Computed values

[one-shot HSE06 on r²SCAN+rVV10 orbitals and geometries] vacuum-separated Hf0.5Zr0.5O2 (101) slab containing 5 cation planes and constructed from the tetragonal structure (space group P42/nmc), orientation given in the axes of a 3.6 × 3.6 × 5.2 Å cell, Hf planes alternating with Zr planes, 4 HF per surface, in-plane cell area 45 Å² (remark: not checked against measurements; the bare film is only metastable; it may have no barrier to the lower form; only metastable): energy change from the bare film (per HF taken up, negative if favorable) = -1.460 eV